Calculated properties

With DFT-r2SCAN, we obtain for triclinic Sn5O10P2 (P-1, #2) (at 300 K) a median mean free path of heat carriers of 9.6 nm, a median group speed of heat-conducting phonon modes of 1.4 km s⁻¹ and a median phonon lifetime (heat-carrying modes) of 7.4 ps. With DFT-r2SCAN, we obtain for TiGeO4 (Cmmm) (at 300 K) a median mean free path of heat carriers of 23 nm, a median group speed of heat-conducting phonon modes of 4.6 km s⁻¹ and a median phonon lifetime (heat-carrying modes) of 4.7 ps. With r2SCAN+rVV10, we obtain for monoclinic ordered Hg0.5Zn0.5Se (Cm, #8) (at 300 K) a median mean free path of heat carriers of 8.2 nm, a median group speed of heat-conducting phonon modes of 1.6 km s⁻¹ and a median phonon lifetime (heat-carrying modes) of 4.1 ps. With r2SCAN+U, we obtain for NiPt2O6 (P-31m) (at 600 K) a median mean free path of heat carriers of 24 nm, a median group speed of heat-conducting phonon modes of 2.4 km s⁻¹ and a median phonon lifetime (heat-carrying modes) of 9.5 ps. With r2SCAN+rVV10, we obtain for VO(PO4) (P4/n) (at 300 K) a median mean free path of heat carriers of 12 nm, a median group speed of heat-conducting phonon modes of 3.2 km s⁻¹ and a median phonon lifetime (heat-carrying modes) of 4.0 ps. With DFT-r2SCAN, we obtain for minrecordite (CaZnC2O6) (at 600 K) a median mean free path of heat carriers of 6.4 nm, a median group speed of heat-conducting phonon modes of 3.4 km s⁻¹ and a median phonon lifetime (heat-carrying modes) of 1.6 ps. Calculations on MnGeTeO6 (P-31c) (at 600 K) with r2SCAN+U yield a median mean free path of heat carriers of 18 nm, a median group speed of heat-conducting phonon modes of 3.4 km s⁻¹ and a median phonon lifetime (heat-carrying modes) of 4.8 ps. Calculations on hexagonal Sn2Ca6Ge (P-62m, #189) (at 600 K) with DFT-r2SCAN yield a median mean free path of heat carriers of 8.3 nm, a median group speed of heat-conducting phonon modes of 2.5 km s⁻¹ and a median phonon lifetime (heat-carrying modes) of 2.7 ps. Calculations on Ac2Zr2O7 (Fd-3m) (at 600 K) with DFT-r2SCAN yield a median mean free path of heat carriers of 8.2 nm, a median group speed of heat-conducting phonon modes of 2.4 km s⁻¹ and a median phonon lifetime (heat-carrying modes) of 2.7 ps. Calculations on monoclinic Al2SrGeO6 (C2/c, #15) (at 600 K) with DFT-r2SCAN yield a median mean free path of heat carriers of 1.6 nm, a median group speed of heat-conducting phonon modes of 2.6 km s⁻¹ and a median phonon lifetime (heat-carrying modes) of 0.83 ps. Calculations on antiperovskite Li3OBr (Pm-3m) (at 300 K) with DFT-r2SCAN yield a median mean free path of heat carriers of 19 nm, a median group speed of heat-conducting phonon modes of 3.2 km s⁻¹ and a median phonon lifetime (heat-carrying modes) of 6.6 ps. With r2SCAN+U, we obtain for olivine nickel(III) phosphate (at 300 K) a median mean free path of heat carriers of 33 nm, a median group speed of heat-conducting phonon modes of 3.5 km s⁻¹ and a median phonon lifetime (heat-carrying modes) of 8.9 ps. Calculations on HfSiO4 (I41/amd) (at 600 K) with DFT-r2SCAN yield a median mean free path of heat carriers of 34 nm, a median group speed of heat-conducting phonon modes of 3.6 km s⁻¹ and a median phonon lifetime (heat-carrying modes) of 9.6 ps. With r2SCAN+rVV10, we obtain for MnAs2S4 (C2/m) (at 300 K) a median mean free path of heat carriers of 15 nm, a median group speed of heat-conducting phonon modes of 2.2 km s⁻¹ and a median phonon lifetime (heat-carrying modes) of 5.8 ps. With DFT-r2SCAN, we obtain for tetragonal Sn2PtFeNb2 (I-42d, #122) (at 600 K) a median mean free path of heat carriers of 37 nm, a median group speed of heat-conducting phonon modes of 2.5 km s⁻¹ and a median phonon lifetime (heat-carrying modes) of 11 ps. With r2SCAN+rVV10, we obtain for orthorhombic Bi2SrBa2 (Cmc21, #36) (at 300 K) a median mean free path of heat carriers of 18 nm, a median group speed of heat-conducting phonon modes of 1.3 km s⁻¹ and a median phonon lifetime (heat-carrying modes) of 11 ps.